Calculated properties

A La vacancy next to substitutional N on the O site in rhombohedral LaAlO$_{3}$ (space group R-3c) (charge +1, C1 symmetry, further mode above the host's phonon bands: the 2nd highest of 3, largest on an O with 2 Al and 2 La as neighbours) was studied in r2SCAN, where its ν$_{harm}$ equals 804 cm-1. Within transition-state theory on RPBE//r2SCAN+rVV10, the reaction O-H* + ZrI4 → O-ZrI3* + HI (first ligand exchange) on hydroxylated monoclinic HfO2(-111), with 2.3 terminal OH and 2.3 bridging OH per nm² (1.31 nm² cell) (remark: r2SCAN+rVV10 missed its lab check on barriers; other bonds change too) is found to have a log₁₀ k from the initial state at 100 °C, with k in s⁻¹ of 1.5. An O atom (bonded to 4 Zn; 3.03 Å from the defect) at an O vacancy (charge +2; the missing O was bonded to 1 In and 3 Zn; nearest metals Zn at 2.2 Å, In at 2.3 Å, Zn at 2.3 Å, Zn at 2.5 Å and Zn at 3.3 Å) in amorphous In-Zn oxide (In:Zn = 1:5) was studied in HSE06 on r2SCAN geometries (remark: such values missed their lab check; a learned potential made the glass; the sign means little, as η is near 1), where its ¹⁷O quadrupolar coupling constant C_Q equals 1.89 MHz. Within HSE06 ΔSCF on r2SCAN geometries, an In atom (with a share of the trapped electrons; neighbours O at 2.16, 2.16, 2.21, 2.23 and 2.26 Å; nearest metal Ga at 2.93 Å; 3.87 Å from the defect) at interstitial H (charge -1; as a hydroxyl; nearest metals In at 2.4 Å, Ga at 2.5 Å, In at 2.5 Å, In at 2.6 Å and Zn at 2.7 Å) in amorphous In-Ga-Zn oxide (In:Ga:Zn = 4:1:1) (remark: not checked against measurements; a learned potential made the glass; it may ionize in a larger cell; metals trap two of the electrons, and in HSE06 such forms are almost never as stable as charge +1; includes a lasting rearrangement of the glass; without the cell's charged background, about 0.2 eV higher per unit of positive charge) is found to have an In 3d core-level binding energy shift relative to the In average in the defect-free film of -0.71 eV. Within r2SCAN, a Ga atom (bonded to 5 O; 2.68 Å from the defect) at interstitial H (charge -1; as a hydroxyl; nearest metals Ga at 2.2 Å, Ga at 2.3 Å, Ga at 2.3 Å, Ga at 2.6 Å and Ga at 2.7 Å) in a-In-Ga-O (cation ratio In:Ga = 1:5) (remark: such values missed their lab check; a learned potential made the glass; metals trap two of the electrons, and in HSE06 such forms are almost never as stable as charge +1; includes a lasting rearrangement of the glass) is found to have a ⁷¹Ga C_Q of -20.5 MHz and a η$_{Q}$ of 0.33. Within HSE06 on r2SCAN geometries, O on Si's site at the perfect screw dislocation in Si (space group Fd-3m) (Burgers vector 1/2⟨110⟩, line along ⟨110⟩, core structure: glide set, reconstructed with a double period, one defect per 15.4 Å of line) (remark: not checked against measurements) is found to have a ground-state charge of the core-segregated defect with E$_{F}$ at the middle of the band gap of 0.00 e, a ground-state charge of the defect in bulk material away from the dislocation, E$_{F}$ at the middle of the band gap of 0.00 e and a bulk defect level (0/-1) above E$_{v}$ of 0.81 eV. one Pb atom on free-standing monolayer 1H-WSe2 with two neighbouring Se vacancies in the upper face (where it lands from above) was studied in r2SCAN+rVV10 (remark: this method missed its lab check), where its height relative to the layer mid-plane (negative below) equals 2.42 angstrom. graphite(0001) with adsorbed ZrCl$_{4}$ (undissociated, 0.77 molecules/nm²) was studied in rev-vdW-DF2//r2SCAN+rVV10 (remark: not checked against measurements), where its adsorption energy, defined as E(adsorbate/surface) − E(surface) − E(free adsorbate) equals -0.44 eV. Within LAK ΔSCF on r2SCAN geometries, an O atom (neighbours Ga at 1.90 Å (which has 4 O), Ga at 1.97 Å (5 O), In at 2.20 Å (5 O), In at 2.24 Å (6 O); 2.45 Å from the defect) at an O vacancy holding one H (charge +1; as H on metal; the missing O was bonded to 1 In and 2 Ga; nearest metals Ga at 1.7 Å, In at 2.0 Å, Ga at 2.6 Å, Ga at 3.3 Å and In at 3.4 Å) in amorphous In-Ga oxide (In:Ga = 1:2) (remark: not checked against measurements; a learned potential made the glass; without the cell's charged background, about 0.2 eV higher per unit of positive charge) is found to have an O 1s core-level binding energy shift relative to the O average in the defect-free film of 0.60 eV. Within HSE06 at r2SCAN's lattice, F on O's site next to N on O's site in alpha-SnO (space group P4/nmm) (charge 0, C2 symmetry) is found to have an average distance between the defect N and its 4 neighbouring Sn atoms in a supercell of 72 lattice sites sampled at a single k-point of 2.178 angstrom and an average distance between the defect F and its 2 neighbouring Sn atoms in a supercell of 72 lattice sites sampled at a single k-point of 2.300 angstrom. the reaction Al(CH3CH(CH2)CH3)3* → Al(CH3CH(CH2)CH3)2* + CH3CH(CH2)CH3* on Al/Sc-terminated Al3Sc(111) precovered with 2.0 acac per nm² (2.03 nm² cell, acac: acetylacetonate) was studied in r2SCAN+rVV10//rev-vdW-DF2 (remark: the same calculation in rev-vdW-DF2 missed its lab check on clean surfaces' barriers; the layer rearranges into a higher form than its reference, and a lower one may exist; it binds differently on the clean surface), where its transition-state destabilisation relative to the clean surface, both energies referenced to the gas (positive = less stable) equals 0.84 eV. the surface reaction SiH$_{2}$Cl$_{2}$_ad → SiHCl$_{2}$_ad + H_ad on Si-terminated WSi$_{2}$(112) (tetragonal phase) in the presence of 6.4 coadsorbed Br per nm² (1.24 nm² surface supercell) was studied in RPBE//rev-vdW-DF2 (remark: the layer has a lower arrangement that the search missed; the barrier may be too high, as the path starts above the reactants' lowest state; the surface itself rearranges; the layer rearranges into a higher form than its reference, and a lower one may exist), where its E$_{TS}$ relative to the gas-phase reactant equals 2.64 eV. SiH3Cl adsorbed on Ni-terminated δ-Ni2Si(100) (axes b < a < c) precovered with 2.9 CH2CHCH2 per nm² (1.05 nm² cell) was studied in rev-vdW-DF2 (remark: the layer rearranges into a higher form than its reference, and a lower one may exist), where its Bader net charge Q$_{ads}$ equals -0.14 e, its ΔWF on adsorption equals 0.56 eV and its highest harmonic wavenumber of the adsorbate equals 2130 cm-1. Within r2SCAN, substitutional Ti on the Si site next to a C antisite on the Si site in 4H-SiC (4H polytype, charge 0, on the Si site with 4 C at 1.88 to 1.89 Å, atom: Ti with 4 C at 1.99 to 2.04 Å, part of the defect) is found to have a ground-state partial charge on titanium from Bader analysis of 1.76 e. Within harmonic transition-state theory on RPBE//rev-vdW-DF2, the reaction Si(CH3)3* → Si(CH3)2* + CH3* on Pt(111) is found to have a log10 k$_{f}$(200 °C) in s⁻¹ of 6.4, a log10 k$_{f}$(300 °C) in s⁻¹ of 7.4, a log10 k$_{f}$(400 °C) in s⁻¹ of 8.2 and a lg(k$_{rev}$/s⁻¹) at 300 °C, site-normalised, unit coverages of 2.4. Within PBEsol ΔSCF on HSE06 geometries, a Hf atom (bonded to 5 O at 1.96 to 2.32 Å and 1 Zr at 3.63 Å; 2.1 Å from the defect's centre; 0.9 Å into the amorphous Hf0.5Zr0.5O2 from the interface) at an O vacancy (charge 0; 2.7 Å into the amorphous Hf0.5Zr0.5O2 from the interface) in a stack of Hf$_{0.5}$Zr$_{0.5}$O$_{2}$ on SiO$_{2}$ (both amorphous) (remark: atoms' shifts narrowly missed their lab check; one small model of the interface; the frozen core made Hf's shifts 21% too large in test molecules) is found to have a Hf 4f core-level shift with respect to the mean binding energy in the interior of a-Hf$_{0.5}$Zr$_{0.5}$O$_{2}$ without the defect of -0.70 eV, a Hf 4f initial-state shift with respect to the average binding energy in the interior of the amorphous Hf$_{0.5}$Zr$_{0.5}$O$_{2}$ without the defect of -0.43 eV and a final-state relaxation component of the hafnium 4f photoemission shift from the average line inside the amorphous Hf$_{0.5}$Zr$_{0.5}$O$_{2}$ before the defect is introduced of -0.27 eV.